Computed values

rev-vdW-DF2//r2SCAN+rVV10 gives the etch step (*Si)(*SiH)2Si(NH2) + H2O(g) → (*Si)(*SiH)Si(NH2)(OH) + *SiH2 (H2O breaking the Si-Si chain bond) on Si(110) surface with each topmost Si atom bonded to one H atom (1.25 nm² cell) (remark: not checked against measurements) a reactant adsorption energy (negative if bound) of -0.29 eV, a reaction energy ΔEr (product relative to isolated reactants) of 0.40 eV and a reaction energy ΔE at the best site identified (product minus isolated reactants) of 0.36 eV.
r2SCAN+rVV10 gives the reaction GeH4(g) → GeH3* + H* (dissociative adsorption; GeH3 goes to the B atom and H to the Ge atom) at the two atoms of one dimer (bare Ge and bare B) on clean Ge(001)-2×1 (2.56 nm² cell) (remark: not checked against measurements) an adsorption energy before reaction (negative if bound) of -0.38 eV and a ΔE_rxn from the separated reactants to the product, at the most favourable site found of -1.87 eV.
RPBE//r2SCAN+rVV10 predicts that the reaction SiH4(g) → SiH3* + H* (dissociative adsorption) at the two atoms of one dimer (bare As and bare As) on clean InAs(001) with the β2(2×4) reconstruction (the dimer is a top one, 2.96 nm² cell) (remark: not checked against measurements) has an adsorption energy before reaction (negative if bound) of 0.14 eV and a ΔE_rxn from the separated reactants to the product of 0.47 eV.
HSE06-D3(BJ)//r2SCAN+rVV10 with a ωB97M-V cluster correction gives the etch step (*N)2(*NH)SiCl + HF(g) → (*N)2SiClF + *NH2 (HF breaking the Si-N back bond (to *NH)) on β-Si3N4(0001) with 6.0 Cl and 6.0 NH per nm² (1.50 nm² cell) (remark: not checked against measurements) a reactant adsorption energy (negative if bound) of -0.14 eV.
r2SCAN+rVV10 gives the reaction BCl3(g) → BCl2* + Cl* (dissociative adsorption; BCl2 goes to the Ge atom and Cl to the Sn atom) at the two atoms of one dimer (bare Ge and bare Sn) on otherwise H-covered Ge(001)-2×1 (2.56 nm² cell) (remark: not checked against measurements) an adsorption energy before reaction (negative if bound) of -0.73 eV and a ΔE_rxn from the separated reactants to the product of -1.48 eV.
r2SCAN+rVV10 gives the ligand transfer F* + AlCl(CH3)2 → Cl* + AlF(CH3)2, which hands Cl to a top Ga atom (originally bonded to 3 F and 2 O) on fluorinated β-phase Ga2O3(010) with 11.6 F per square nanometre (1.37 nm² cell) (remark: not checked against measurements; the surface is metastable, as it has a lower form) an adsorption energy before reaction (negative if bound) of -2.41 eV and a reaction energy with products still adsorbed, relative to the separated reactants of -2.27 eV.
r2SCAN+rVV10 gives the etch step CF4(g) → CF3 (on 1 O) + F (on 1 Ge) (CF4 breaking its C-F bond) on clean (110) face of GeO2 in the tetragonal rutile structure (1.07 nm² cell) (remark: not checked against measurements; sensitive to the slab's thickness) a reactant adsorption energy (negative if bound) of -0.44 eV and a reaction energy ΔEr (product relative to isolated reactants) of -1.56 eV.
RPBE//r2SCAN+rVV10 gives the ligand transfer F* + AlCl(CH3)2 → CH3* + AlFCl(CH3), which hands CH3 to a top Al atom (originally bonded to 2 O and 2 F; already with 2 CH3 in place of as many F) on fluorinated α-Al2O3(0001), with 10.2 F per nm² (1.37 nm² cell) (remark: not checked against measurements; the starting surface has a lower form) an adsorption energy before reaction (negative if bound) of -0.56 eV and a reaction energy with products still adsorbed, relative to the separated reactants of 2.41 eV.
RPBE//r2SCAN+rVV10 gives the reaction O-AlMeCl* + H → O-AlCl(CH2)* + H2 (hydrogen abstraction by a radical; following O-H* + AlMe2Cl → O-AlMeCl* + CH4; the grafted Al is bonded to one O and one OH of the surface) on (101)-oriented alpha-cristobalite SiO2 with a silanol number of 4.9 OH/nm2 (all single silanols) (1.63 nm² cell) (remark: not checked against measurements; no other adsorption site was searched) a reactant adsorption energy (negative if bound) of 0.04 eV.
rev-vdW-DF2//r2SCAN+rVV10 gives the ligand transfer O* + PCl3 → O-PCl2* + Cl*, which hands Cl to a top Ti atom (originally bonded to 5 O) on bare rutile TiO2(110) (1.15 nm² cell) (remark: not checked against measurements; its electronic state is in doubt; sensitive to the slab's thickness; the surface has already gained unpaired spins) an adsorption energy before reaction (negative if bound) of -0.51 eV.
r2SCAN+rVV10 gives the etch step Cl(g) → Cl (on its neighbour Si), with the surface's Ge-Si parted (the first reaction of Cl• near the Ge-Si dimer bond of (*Si)2(*SiCl)GeCl) on Si0.5Ge0.5(100)-(2×1), with one Cl on each dimer atom (near the site: one Si atom starts bonded to Cl at 2.04, Ge at 2.38, Ge at 2.39, Ge at 2.46 Å, 1.22 nm² cell) (remark: not checked against measurements; one random arrangement of the alloy; without the halogen atom's spin-orbit coupling) an adsorption energy before reaction (negative if bound) of -0.25 eV.
rev-vdW-DF2//r2SCAN+rVV10 predicts that the ligand transfer F* + HBr → Br* + HF, which hands Br to a top Al atom (originally bonded to 6 F) on 6-fold site of α-AlF3(01-12) (1.92 nm² cell) (remark: not checked against measurements) has an adsorption energy before reaction (negative if bound) of -0.84 eV, a ΔE (separated reactants → separated products) of 0.38 eV, a reaction energy with products still adsorbed, relative to the separated reactants of -0.98 eV and an E_des of the gaseous product of 1.36 eV.
HSE06-D3(BJ)//r2SCAN+rVV10 gives the reaction O-SnCl3* + H2O → O-SnCl2(OH)* + HCl (co-reactant's ligand exchange; following O-H* + SnCl4 → O-SnCl3* + HCl; the grafted Sn is bonded to one O and one OH of the surface) on amorphous InGaZnO4 with a surface OH density of 6.9 nm⁻² (1.16 nm² cell) (remark: not checked against measurements; includes a rearrangement of the surface; one patch of a glass that a learned potential made; other bonds change too) a reactant adsorption energy (negative if bound) of -1.00 eV.
RPBE//r2SCAN+rVV10 predicts that the reaction Ni(CO)4 → Ni(CO)3* + CO (neutral ligand's displacement) on hydroxylated m-HfO2(-111) (2.3 terminal OH nm⁻², 2.3 bridging OH nm⁻²) (1.31 nm² cell) (remark: not checked against measurements) has an adsorption energy before reaction (negative if bound) of 0.49 eV, an energy of the separated products relative to the separated reactants of 1.52 eV, a reaction energy ΔE, separated reactants → separated products, at the most favorable site found of 1.19 eV, an energy change from separated reactants to products still adsorbed on the surface of 1.48 eV and a product desorption energy of 0.04 eV.
r2SCAN+rVV10 gives the etch step *Mo + *NH2 + HF(g) → *Mo-F + NH3(g) (HF turning NH2 into NH3; once the site has reacted with 2 HF) on bare beta-Mo2N(001) (1.44 nm² cell) (remark: not checked against measurements; r2SCAN+rVV10's magnetism here may be an artefact; the surface is metastable, as it has a lower form) an adsorption energy before reaction (negative if bound) of -0.95 eV, a ΔE_rxn (separated reactants → separated products, most favourable site found) of 0.00 eV and a reaction energy with products still adsorbed, relative to the separated reactants of -1.59 eV.
RPBE//r2SCAN+rVV10 predicts that the ligand transfer F* + B(CH3)3 → CH3* + BF(CH3)2, which hands CH3 to a top Al atom (originally bonded to 4 F and 2 O) on amorphous AlOF (a-AlOF) (1.39 nm² cell) (remark: not checked against measurements; one site of one small amorphous model; the starting site has a lower form) has an adsorption energy before reaction (negative if bound) of 0.55 eV, a ΔE (separated reactants → separated products) of 0.94 eV and a reaction energy with products still adsorbed, relative to the separated reactants of 2.01 eV.
r2SCAN+rVV10 gives the reaction Ge-H* + Ti(NMe2)4 → Ge-NMe2* + TiH(NMe2)3 (ligand's swap with surface hydrogen) on 2×1-reconstructed Ge(100) with each dimer atom terminated by one H (1.28 nm² cell) (remark: not checked against measurements) an adsorption energy before reaction (negative if bound) of -0.65 eV, an energy of the separated products relative to the separated reactants of 0.85 eV, an energy change from separated reactants to products still adsorbed on the surface of 0.14 eV and a product desorption energy of 0.71 eV.
RPBE//r2SCAN+rVV10 gives the etch step SF6(g) → 2 F (each on 1 Ti) + SF4 (on 1 Ti), where the SF4 is held only through its F, with no bond from its S to the surface (SF6 breaking its S-F bond) on (100)-oriented TiC with a clean surface (1.21 nm² cell) (remark: not checked against measurements) an adsorption energy before reaction (negative if bound) of 0.20 eV and a ΔE from the separated reactants to the product of -2.25 eV.
r2SCAN+rVV10 predicts that the etch step SF4(g) → F (on 1 Cu) + SF3 (on 1 O), with the surface's Cu-Cu, Cu-Cu, Cu-Cu, Cu-Cu and Cu-Cu formed, and Cu-Cu, Cu-Cu, Cu-Cu, Cu-Cu and Cu-Cu parted (SF4 breaking its S-F bond) on (111) face of Cu2O with no preadsorbed species (1.24 nm² cell) (remark: not checked against measurements; the reference surface relaxed to a lower form; the surface is metastable, as it has a lower form) has a reactant adsorption energy (negative if bound) of -0.92 eV and a reaction energy ΔEr (product relative to isolated reactants) of -0.99 eV.
r2SCAN+rVV10 predicts that the etch step *GaBr + HBr(g) → *GaBr-Br + H (on 1 As), where Br is shared with Ga (HBr splitting its H-Br bond; once the site has reacted with 1 HBr) on (110) face of In0.5Ga0.5As with no preadsorbed species (1.46 nm² cell) (remark: not checked against measurements; the alloy is an ordered stand-in) has a reactant adsorption energy (negative if bound) of -0.72 eV and a reaction energy ΔEr (product relative to isolated reactants) of -0.63 eV.
ωB97M-V//r2SCAN+rVV10 predicts that the ligand transfer F* + Si(CH3)3(OCH3) → OCH3* + SiF(CH3)3, which hands OCH3 to a top Zn atom (originally bonded to 4 F and 1 O) on fluorinated wurtzite ZnO (10-10) surface with an F coverage of 11.9 nm⁻² (1.34 nm² cell) (remark: not checked against measurements; the surface is metastable, as it has a lower form) has an adsorption energy before reaction (negative if bound) of -1.03 eV, a ΔE (separated reactants → separated products) of -0.44 eV, a reaction energy with products still adsorbed, relative to the separated reactants of -1.12 eV, an E_des of the gaseous product of 0.68 eV and a net reaction energy including product desorption, relative to the separated reactants, for the lowest-energy surface form found of -0.58 eV.
r2SCAN+rVV10 gives the reaction N2H4 → NHNH2* + H* (dissociative adsorption) on adsorbate-free Pt(111) (1.07 nm² cell) (remark: not checked against measurements; its electronic state is in doubt) an adsorption energy before reaction (negative if bound) of -1.71 eV, a ΔE_rxn from the separated reactants to the product of -1.41 eV and a ΔE_rxn from the separated reactants to the product, at the most favourable site found of -1.71 eV.
RPBE//r2SCAN+rVV10 gives the reaction SiCl2(g) + H* → SiHCl2* (insertion in a surface bond) at a surface Si atom on H/3C-SiC(001)-2×1 (1.52 nm² cell) (remark: not checked against measurements) an adsorption energy before reaction (negative if bound) of 0.20 eV and a ΔE_rxn from the separated reactants to the product of -0.77 eV.
RPBE//r2SCAN+rVV10 predicts that the etch step SOCl2(g) → Cl (on 3 Y) + SOCl (on 1 O and 1 Y) (SOCl2 breaking its S-Cl bond) on bare bixbyite Y2O3(111) (1.94 nm² cell) (remark: not checked against measurements) has a reactant adsorption energy (negative if bound) of -0.13 eV and a reaction energy ΔEr (product relative to isolated reactants) of -2.59 eV.